Calculated properties

Ca3In4La [#166] by Meep, on r²SCAN -> WGP ER (λ = 365 nm) 18.8 dB, wire-grid polarizer transmittance at 365 nm 64 %
Ag2HgSiO4 [Fmm2] by Meep, on r²SCAN with the gap of HSE06 -> WGP ER (λ = 365 nm) 2.8 dB, wire-grid polarizer transmittance at 365 nm 87 %
ScGe2SbSe5 [P3m1], gap: HSE06, wavelength: 365, period: 100, width: 30, height: 150 by an index that was given by hand (remark: a lower bound, with an index that was given by hand) -> WGP ER (λ = 365 nm) 67.6 dB
Ca9In3O2 [#164] by Meep, on r²SCAN -> WGP ER (λ = 365 nm) 14.0 dB, wire-grid polarizer transmittance at 365 nm 59 %
SrRh2Bi2 [P21/m] by Meep, on r²SCAN -> WGP ER (λ = 365 nm) 18.3 dB, wire-grid polarizer transmittance at 365 nm 66 %
BGe2IrOs2Sc3 [#38] by Meep, on r²SCAN -> WGP ER (λ = 365 nm) 42.8 dB, wire-grid polarizer transmittance at 365 nm 62 %
molybdenite (molybdenum disulfide) [#194] by Meep, on r²SCAN+rVV10 with the gap of HSE06 -> WGP ER (λ = 365 nm) 52.4 dB, wire-grid polarizer transmittance at 365 nm 59 %
AsGaHf2Ni2 [#122] by Meep, on r²SCAN with the gap of HSE06 -> WGP ER (λ = 365 nm) 56.7 dB, wire-grid polarizer transmittance at 365 nm 59 %
AgAs2SbSi2 [#36] by Meep, on r²SCAN with the gap of HSE06 -> WGP ER (λ = 365 nm) 47.2 dB, wire-grid polarizer transmittance at 365 nm 60 %
Ag3Ge4P6Sn [#121] by Meep, on r²SCAN with the gap of HSE06 -> WGP ER (λ = 365 nm) 57.3 dB, wire-grid polarizer transmittance at 365 nm 57 %
HgCdAs4 [Pc] by Meep, on r²SCAN+rVV10 with the gap of HSE06 -> WGP ER (λ = 365 nm) 28.1 dB, wire-grid polarizer transmittance at 365 nm 66 %
AsRhSe [#61] by Meep, on r²SCAN+rVV10 with the gap of HSE06 -> WGP ER (λ = 365 nm) 54.1 dB, wire-grid polarizer transmittance at 365 nm 57 %
half-Heusler BiCoHf, gap: G0W0, wavelength: 365, period: 100, width: 30, height: 150 by Meep, on r²SCAN with the gap of G₀W₀@r²SCAN -> WGP ER (λ = 365 nm) 49.8 dB, wire-grid polarizer transmittance at 365 nm 58 %
CuPdO2 [Pmna] by Meep, on r²SCAN+U with the gap of HSE06 -> WGP ER (λ = 365 nm) 14.1 dB, wire-grid polarizer transmittance at 365 nm 76 %
half-Heusler RuSbTa, gap: G0W0, wavelength: 365, period: 100, width: 30, height: 150 by Meep, on r²SCAN with the gap of G₀W₀@r²SCAN -> WGP ER (λ = 365 nm) 43.5 dB, wire-grid polarizer transmittance at 365 nm 62 %
GeSe5Sn4 [#62] by Meep, on r²SCAN+rVV10 with the gap of HSE06 -> WGP ER (λ = 365 nm) 48.0 dB, wire-grid polarizer transmittance at 365 nm 60 %
CaPb4Se5 [#87] by Meep, on r²SCAN+rVV10 with the gap of HSE06 -> WGP ER (λ = 365 nm) 46.3 dB, wire-grid polarizer transmittance at 365 nm 61 %
MgNiTe [F-43m] by Meep, on r²SCAN -> WGP ER (λ = 365 nm) 27.4 dB, wire-grid polarizer transmittance at 365 nm 66 %
CuOs3Pt [#164] by Meep, on r²SCAN -> WGP ER (λ = 365 nm) 40.1 dB, wire-grid polarizer transmittance at 365 nm 67 %
Cr3Mn2Cu2Al3Si8 [P4/mmm] by Meep, on r²SCAN -> WGP ER (λ = 365 nm) 50.2 dB, wire-grid polarizer transmittance at 365 nm 56 %
half-Heusler GeIrTa, gap: HSE06, wavelength: 365, period: 100, width: 30, height: 150 by an index that was given by hand (remark: a lower bound, with an index that was given by hand) -> WGP ER (λ = 365 nm) 67.6 dB
O9Ti2Zr7 [#189] by Meep, on r²SCAN+U -> WGP ER (λ = 365 nm) 25.3 dB, wire-grid polarizer transmittance at 365 nm 66 %
As2In2Sr [#194] by Meep, on r²SCAN -> WGP ER (λ = 365 nm) 54.5 dB, wire-grid polarizer transmittance at 365 nm 59 %
B2LaOs2 [#70] by Meep, on r²SCAN -> WGP ER (λ = 365 nm) 36.2 dB, wire-grid polarizer transmittance at 365 nm 63 %